First-principles data

compound; symmetry; theory; field gradient Vzz (Fe) [×10²¹ V/m²]; field gradient's asymmetry (Fe)
Ti5FeCo4; P4/mmm, no. 123; r2SCAN; 0.52; 0.00